First-principles data

At the PET-OMat-S (machine-learned potential) level, ferric antimonate (#5) shows an atomic volume of 21.8 A^3/atom. According to DFT-HSE06, B1 Ga1 N2 (#160) (remark: without LO-TO splitting) has a highest Γ-point phonon frequency of 1093 cm^-1. According to HSE06+D3, I2 La2 Pb1 (#166) ((001) in-plane biaxial strain of +1%) has a strain perpendicular to the (001) plane of -0.804 %. According to PET-MAD-S 1.6 (machine-learned potential), dicopper tin trisulfide (#164) (remark: without LO-TO splitting) has a highest Γ-point phonon frequency of 300 cm^-1. According to HLE16, Br2 Ge1 La2 (#164) (strained +1.12% in shear between [1-100] and [11-20]) (remark: doubtful) has a reciprocal of the direction-averaged inverse hole effective mass of 2.891 m₀. At the rev-vdW-DF2+SOC level, Pt2 S1 Se5 Zr1 (#156) shows a density of states within about 0.2 eV of the Fermi energy of 0.162 states/eV per atom. At the DFT-r2SCAN level, Co1 Ir4 Zn1 (#123) (at the lattice parameters of CoPt₄Zn) (remark: doubtful) shows a mL (most magnetic element) of 0.083 μB. According to DFT-PBEsol, As1 B1 In4 N4 (#160) (under an applied pressure of 1 GPa) has a R(589 nm) of 38.04 %, a refractive index at a wavelength of 589 nm of 2.824, an optical constant k at λ = 589 nm of 1.900, a refractive index at a wavelength of 193 nm of 1.611 and an optical constant k at λ = 193 nm of 1.394. At the DFT (LDA) level, Mn3ZnGe2 (P6/mmm) (remark: doubtful) shows a bulk elastic modulus of 164 GPa. According to MS1, Ba2Pd4Sn3Bi (P-4m2) has an E_form of -0.78 eV atom⁻¹. According to DFT-r2SCAN, In3 Ni12 Sn1 (#123) has a computed Eg of 0.00 eV. At the DFT (LDA) level, Co4 Rh1 (#87) shows an atomic volume of 10.8 A^3/atom.